- OsTlO₃ in R3̄, neutral point defect V_O, 40-atom simulation cell, with respect to the elemental phases: r²SCAN (remark: doubtful) E_f 2.34 eV
- SrMgRh₄ in F4̄3m, neutral point defect Oᵢ, 24-atom simulation cell, with respect to the elemental phases: mBEEF (remark: doubtful: it includes the strain energy of another functional's geometry) E_f -1.91 eV
- Sc₃Pd₂Zn₃ in P6̄2m, neutral point defect V_Sc, 24-atom simulation cell, with respect to the elemental phases: PET-OMat-S (machine-learned potential) E_f 2.30 eV
- Sc3Pd12Sn in P4/mmm, neutral Pd vacancy (site 2 of 5), 32-atom cell, from the pure elements: PBEsol E_f 1.28 eV
- Co₃GaGe₂ in P6/mmm, neutral point defect Oᵢ, 36-atom simulation cell, with respect to the elemental phases: r²SCAN (remark: doubtful) E_f -0.07 eV
- Y3SeS2 in P-3m1, neutral Se vacancy, 24-atom cell, from the pure elements: PBEsol E_f 3.74 eV
- Rb₂FeSe₂O₆ in R3̄m, neutral point defect Oᵢ, 44-atom simulation cell, with respect to the elemental phases: vdW-DF-cx (remark: doubtful: it includes the strain energy of another functional's geometry) E_f -0.92 eV
- Sr₂OPo in P4/nmm, neutral point defect V_O, 32-atom simulation cell, with respect to the elemental phases: PBEsol E_f 6.03 eV
- HfTa₅W₆ in C2/m, neutral point defect Ta_W (14-fold site), 24-atom simulation cell, with respect to the elemental phases: HSE06 (remark: doubtful: it includes the strain energy of another functional's geometry) E_f 0.11 eV
- Pt₃NiCuAl₇ in Amm2, neutral point defect V_Al (site 2 of 5), 24-atom simulation cell, with respect to the elemental phases: r²SCAN E_f 2.56 eV
- Hf₄GaN₂ in P2₁/m, neutral point defect V_Hf (3-fold site), 28-atom simulation cell, with respect to the elemental phases: SevenNet-0 (machine-learned potential) E_f 1.94 eV
- WMo3S4Te4 in Pmm2, neutral Mo vacancy (next to 2 S), 24-atom cell, from the pure elements: MACE-MPA-0 (machine-learned potential) (remark: doubtful: it includes the strain energy of another functional's geometry) E_f 2.96 eV
- W₂Ru₃Ir₃ in P6̄m2, neutral point defect W_Ru, 24-atom simulation cell, with respect to the elemental phases: HSE06 (remark: doubtful: it includes the strain energy of another functional's geometry) E_f 1.10 eV
- ZnV2O4 in R3m, neutral O vacancy (site 4 of 4), 28-atom cell, from the pure elements: WC (remark: doubtful: it includes the strain energy of another functional's geometry) E_f 5.32 eV
- Ga₇As₅Sb₂ in Imm2, neutral point defect Sb_As (site 3 of 3), 28-atom simulation cell, with respect to the elemental phases: PBEsol E_f 0.46 eV
- SrGa2B2O7 in Cmcm, neutral Ga vacancy, 48-atom cell, from the pure elements: PBEsol E_f 10.21 eV
- GaAl₆P₄As₃ in R3m, neutral point defect Hᵢ, 42-atom simulation cell, with respect to the elemental phases: PBEsol E_f 1.55 eV
- Sn₆GeSi₅ in Pm, neutral point defect Si_Sn (site 5 of 6), 24-atom simulation cell, with respect to the elemental phases: r²SCAN E_f 0.04 eV
- SrMg₈Zn₄ in C2/m, neutral point defect Mgᵢ, 26-atom simulation cell, with respect to the elemental phases: r²SCAN+SOC (remark: doubtful: it includes the strain energy of another functional's geometry) E_f 1.40 eV
- LaCrF₆ in Fm3̄m, neutral point defect Cr_La, 32-atom simulation cell, with respect to the elemental phases: PBEsol E_f 8.86 eV
- Zr₃AlS in Cmcm, neutral point defect Sᵢ, 30-atom simulation cell, with respect to the elemental phases: r²SCAN+SOC E_f -0.87 eV
- Sr₂AgAuO₄ in C2/m, neutral point defect Ag_Sr, 24-atom simulation cell, with respect to the elemental phases: r²SCAN E_f 6.77 eV
- Cd₅SSe₃Te in Cm, neutral point defect V_Se (site 2 of 3), 30-atom simulation cell, with respect to the elemental phases: PET-MAD-S 1.6+D3(BJ) (machine-learned potential) E_f 3.06 eV
- NaLuPd₆O₈ in Pm3̄, neutral point defect V_O, 32-atom simulation cell, with respect to the elemental phases: LDA (remark: doubtful: it includes the strain energy of another functional's geometry) E_f 3.86 eV
- Pb6Sn2Se3Te5 in Amm2, neutral Pb interstitial, 32-atom cell, from the pure elements: optB88-vdW (remark: doubtful: it includes the strain energy of another functional's geometry) E_f 2.95 eV
- ordered Ba₀.₀₆₂₅Sr₀.₉₃₇₅ in P4/mmm, neutral point defect V_Sr (site 5 of 7), in the strontium-rich limit, using a cell of 32 atoms: r²SCAN+D3(BJ)-ATM+SOC (remark: doubtful: it includes the strain energy of another functional's geometry) E_f 1.24 eV
- AuCu3Sn2Bi2 in P3m1, neutral Sn-on-Au antisite, 32-atom cell, from the pure elements: SevenNet-l3i5 (machine-learned potential) E_f 0.69 eV
- Zr₂O in P3̄1m, neutral point defect V_O (site 1 of 2), in the zirconium-rich limit, using a cell of 27 atoms: PBEsol E_f 0.21 eV
- Pd₅HgP in P4/mmm, neutral point defect V_Hg, 28-atom simulation cell, with respect to the elemental phases: r²SCAN+SOC E_f 2.31 eV
- ordered In₀.₇₅Al₀.₂₅N in Amm2, neutral point defect V_N (next to 2 Al and 2 In), 32-atom simulation cell, with respect to the elemental phases: HSE06 (remark: doubtful: it includes the strain energy of another functional's geometry) E_f 2.70 eV
- Ba₄Au₃Al in Pmm2, neutral point defect Oᵢ, 32-atom simulation cell, with respect to the elemental phases: MACE-MPA-0 (machine-learned potential) E_f -4.96 eV
- Y₆BS₅ in C2/m, neutral point defect V_S (site 2 of 3), 36-atom simulation cell, with respect to the elemental phases: HSE06 (remark: doubtful: it includes the strain energy of another functional's geometry) E_f 4.70 eV